Calculated properties

When SnO2 (P42/mnm) is measured, the band gap is 3.5 eV (approximate). Calculations on hexagonal SnO2 (space group P6222) with HSE06@PBE yield a calculated smallest direct gap of 3.757 eV. Calculations on rhombohedral ordered In0.25Al0.75P (space group R3m) (biaxially strained by +1.5% in the (10-10) plane) with GW (G0W0 from PBE) yield a calculated smallest direct gap of 2.376 eV.